Computed values

## CaAl$_2$HfO$_6$ (P4/mmm, #123)
PBEsol results
remark: without LO-TO splitting
highest-frequency Γ mode without LO–TO splitting: 851 cm-1

## zirconium germanate (ZrGeO$_4$) (P2$_1$/c, #14)
LAK results
calculated minimum direct band gap: 3.160 eV

## CsCdP$_3$O$_6$ (R3, #146)
PBEsol results
calculated minimum direct band gap: 3.276 eV

## pyrochlore Pb2Ta2O7 (Fd-3m), at 3 GPa
AM05 results
electron effective mass: 0.98 mₑ